{"formula": "AuAgF₆", "sg": "R3̄", "xc": "DFT-PBEsol", "remark": "doubtful", "total (electronic + ionic) dielectric constant": 18.0}
{"formula": "NaZnCdGaO4", "sg": "I-4", "xc": "DFT-PBEsol", "remark": "doubtful", "total (electronic + ionic) dielectric constant": 8.8}
{"formula": "BeCd₄SSe₄", "sg": "Imm2", "xc": "DFT-PBEsol", "remark": "doubtful", "total (electronic + ionic) dielectric constant": 11.4}
{"formula": "SrGaAlTe₄", "sg": "P4/nbm", "xc": "r²SCAN+D3(BJ)", "remark": "doubtful", "total (electronic + ionic) dielectric constant": 11.4}